* FePtNi₆ (P4/mmm), Va_Ni× (next to 8 Ni and 4 Pt), supercell of 32 atoms: GGA-PBEsol average outward relaxation of the first-neighbor shell around the defect -0.021 angstrom, maximum displacement of a host atom from its unrelaxed position 0.072 angstrom
* Mg₃P₂ (magnesium phosphide) (P3̄m1), Pᵢ×, supercell of 30 atoms: HSE (remark: doubtful) calculated widest DOS gap near the Fermi level E_F 1.206 eV, net spin magnetization integrated over the cell 1 μ_B; vs experiment: undoped Mg3P2 (Ia-3): band gap = 1.6 eV (approximate value)
* RhCo (P6̄m2): GGA-PBE a-axis length 2.658 angstrom, unit-cell edge length c 4.203 angstrom, mass per unit volume 10.45 g cm⁻³, average nearest-neighbor distance 2.602 angstrom, min. internuclear distance 2.602 angstrom
* (110) V₂CN surface (P4/mmm), 6.2 Å thick layer: GGA-PBE γ_surf 1.2 J/m^2
* TiTaAl4 (Amm2), neutral Al vacancy (site 2 of 4), 36-atom cell: optB88-vdW electronic density of states near the Fermi level (within about 0.4 eV) 0.445 states/eV per atom
* (110) thortveitite-type cadmium pyrovanadate surface, 11.1 Å thick layer: TPSS E_vac − E_VBM 7.2 eV
* SnBiSbTe4 (P21/m), sheet, 2 layers: GGA-PBE calculated bandgap energy 0.4 eV
* CaMgF4 (P4/mmm): GW (G0W0 from PBE) calculated bandgap energy 10.0 eV
* ordered In₀.₂₅Ga₀.₅Sc₀.₂₅N (P4̄2m): PW91 calculated bandgap energy 1.8 eV
* Pd3Zn (P63/mmc), (0001) surface, 4.5 Å film: PW91 (remark: doubtful: it includes the strain energy of another functional's geometry) γ_surf 1.2 J/m^2
* ordered Hf₀.₅Ti₀.₅S₂ (P3̄m1), Sn_Ti, substituted fraction x = 1/4: r²SCAN+D3(BJ) substitution energy 3.4 eV
* AgAl3 (R-3m), (010) surface, 5.8 Å film: r²SCAN electronic density of states near the Fermi level (within about 0.2 eV) 0.373 states/eV per atom
* chalcopyrite cadmium tin arsenide, Va_Cd×, pure-element reservoirs, 32-atom supercell: PET-MAD-S 1.6 (machine-learned potential) defect formation energy 2.2 eV
* GaAl2Sb3 (P3m1), neutral Ga vacancy (site 2 of 2), 36-atom cell, from the pure elements: MACE-MPA-0 (machine-learned potential) defect formation energy 1.6 eV
* CrHf₂CN₂ (P3m1): AM05 electronic density of states near the Fermi level (within about 0.4 eV) 0.261 states/eV per atom, electron spin polarization in an energy window around E_F -3.14 %, highest spin magnetic moment among all atomic sites 2.079 μ_B
* (100) LiTiO₂ surface (I4₁/amd), 4.1 Å thick layer: r²SCAN electronic density of states near the Fermi level (within about 0.2 eV) 0.499 states/eV per atom
* Sn₂Si₄C₅Ge (P3m1): LAK (remark: doubtful: it includes the strain energy of another functional's geometry) ΔE_f 0.4 eV atom⁻¹
* (100) Ru₂GaP surface (P2₁), 4.7 Å thick layer: GGA-PBE electron affinity (EA) 4.6 eV
* ordered NaGa₀.₅Al₀.₅O₂ (Pc), Va_Ga×, supercell of 32 atoms: PBEsol+D3 net spin magnetization integrated over the cell 3 μ_B, highest spin magnetic moment among all atomic sites 0.687 μ_B
* RbKH2 (R-3m), Ba substituting for K, 1 in 7: GGA-PBE a-axis length 4.151 angstrom, unit-cell edge length c 20.41 angstrom, average distance from the impurity site to the 6 nearest atoms 2.764 angstrom, volumetric strain based on volume per atom 1.234 %
* (110) TiCrN₂ surface (P4/mmm), 8.3 Å thick layer: GGA-PBEsol electronic density of states near the Fermi level (within about 0.2 eV) 0.447 states/eV per atom, electron spin polarization in an energy window around E_F 27.46 %, highest spin magnetic moment among all atomic sites 2.555 μ_B
* Y₂O₃ (yttrium(III) oxide) (Pccn), (010) facet, 12.1 Å thick layer: GGA-PBEsol E_vac − E_VBM 4.1 eV
* (001) rock salt cesium chloride surface (Fm3̄m), 6.9 Å thick layer: GGA-PBEsol film thickness (nucleus to nucleus) 3.417 angstrom
* CoFe, (010) film, about 8 Å thick ({110} on the underlying cubic axes), with Mn for the outermost Fe: GGA-PBE electronic density of states near the Fermi level (within about 0.2 eV) 0.898 states/eV per atom, electron spin polarization in an energy window around E_F -34.89 %, highest spin magnetic moment among all atomic sites 3.375 μ_B